{"formula": "Σ3 (111)[1-10] symmetric tilt grain boundary in CsCl-type IrAl with interstitial O", "case": "most stable interstitial site that displaces no host atom, one solute atom per 0.62 nm²", "xc": "r²SCAN", "remark": "not checked against measurements", "energy of the segregated solute minus that of the solute at an interstitial site in bulk IrAl [eV]": -2.35}